Simulation summary

Formula; Space group; Case; Functional; Remark; Result
trigonal C2In2VZr3(11-20) surface; #156; 6.5 Å thin film; DFT-PBEsol; -; DOS within ~0.2 eV of EF 0.726 states/eV per atom
monoclinic NbSe3TeZr; #6; -; DFT-HSE06; doubtful: it includes the strain energy of another functional's geometry; formation enthalpy -1.1 eV per atom
tetragonal BeSb2Si; #122; -; LAK; -; theoretical energy band gap 0.9 eV
orthorhombic Ag2Ga2La3NiSn; #38; -; SevenNet-l3i5 (machine-learned potential); -; "Voigt–Reuss–Hill shear modulus 14.46 GPa; E_VRH 39.76 GPa; maximum zone-centre phonon frequency ω_max of the modelled cell 131.7 cm⁻¹; mixing energy relative to La3Ag2NiSn3 and La3Ag2NiGa3 in the P-62m structure 7.638 meV per atom; ν (Hill average) 0.375; isotropic aggregate VP 3.150 km s⁻¹"
cubic Mo4Os4Ta3V5; #215; -; OFR2; -; DOS within ~0.4 eV of EF 0.493 states/eV per atom
hexagonal Mg14SnY; #187; neutral magnesium monovacancy (V_Mg) (next to 12 Mg), 32-atom supercell, referenced to the pure elements; DFT-HSE06; doubtful: it includes the strain energy of another functional's geometry; energy of formation 1.1 eV
tetragonal BrF4K; #140; chlorine dopant on a fluorine site (Cl_F), 1 in every 16 substituted; SCAN0; -; "theoretical largest gap near EF 5.806 eV; theoretical energy gap between occupied and unoccupied states 5.806 eV"
cubic MoOsTa2; #225; -; DFT-r2SCAN; -; V/N 16 A^3/atom
tetragonal BaP4Pd2; #139; sulfur dopant on a phosphorus site (S_P), 1 in every 16 substituted; DFT-r2SCAN; -; DOS within ~0.4 eV of EF 0.252 states/eV per atom
tetragonal Mo2NiRh(100) surface; #139; 3.7 Å thin film; DFT-r2SCAN; -; surface energy 2.6 J/m2
monoclinic B2K4LiNaP4; #8; -; DFT (LDA); -; V/N 24 A^3/atom
hexagonal Al3Ga2RuSc3; #189; -; DFT-HSE06; -; "DOS within ~0.4 eV of EF 0.412 states/eV per atom; Voigt–Reuss–Hill shear modulus 73.20 GPa; E_VRH 178.2 GPa; C11 187.2 GPa; C12 54.69 GPa; C13 68.02 GPa"
Fe3Si4; C2/m; (001) surface, 4.4 Å film; DFT-HSE06; doubtful; E_vac − EF 4.2 eV
trigonal Ag2As2BaCa; #164; lead dopant on a silver site (Pb_Ag), 1 in every 8 substituted; DFT-r2SCAN; -; substitution energy 1.5 eV
monoclinic FeO3Rb3; #12; indium dopant on an iron site (In_Fe), 1 in every 4 substituted; DFT-PBEsol; -; "net spin magnetic moment per cell 5 μB; largest local magnetic moment (spin contribution) 3.516 μB"
orthorhombic Ba2In4IrPd(010) surface; #38; 4.5 Å thin film; DFT (LDA); -; E_vac − EF 2.6 eV